At the r2SCAN+rVV10 level, WTiTe4 [Cmm2] shows a density of states within about 0.2 eV of the Fermi level of 0.521 states/eV per atom.